First-principles data

We ran spin-polarized r2SCAN+rVV10 on geometries relaxed without spin on an MFM capacitor at V = 0 (film: Pca21 Hf0.5Zr0.5O2 (001), both electrodes: TiN (111) with Ti termination) (8 cation planes thick, ordered alloy, rock-salt TiN strained to fit the film, single domain, polarization counted from cubic fluorite, with Ge in place of all the outermost cations at its top interface, polarized away from the top interface) (remark: the same calculation in HSE06 missed its lab check; an interface reacted; the film became distorted at an interface) and found that its electron barrier (interface that the polarization points away from) is 2.36 eV, its electron barrier (interface that the polarization points toward) is 0.48 eV, its hole barrier (interface that the polarization points away from) is 2.28 eV and its hole barrier (interface that the polarization points toward) is 4.16 eV.